First-principles data

4H-SiC, O-H pair (O_{C}–H_{i}), on the hexagonal site of C, net spin 0 μB at charge +3 and 1 μB at charge +2 / HISS (remark: one charge is never the lowest (negative U); the pair isn't bound at some charges; such values missed their lab check) / relaxation energy (charge +3, from the geometry of charge +2): 1.01 eV / relaxation energy (charge +2, from the geometry of charge +3): 0.90 eV
sapphire (Al2O3), Ag atom occupying an Al lattice site (Ag_{Al}), net spin 1 μB at charge -1 and 0 μB at charge -2 / DFT-HSE06 (remark: such values missed their lab check) / relaxation energy (charge -1, from the geometry of charge -2): 1.44 eV / Huang Rhys factor (charge -1, from the geometry of charge -2): 43 / effective phonon energy (charge -1, along the -1/-2 configuration coordinate): 27 meV / relaxation energy (charge -2, from the geometry of charge -1): 1.54 eV / Huang Rhys factor (charge -2, from the geometry of charge -1): 51 / effective phonon energy (charge -2, along the -1/-2 configuration coordinate): 24 meV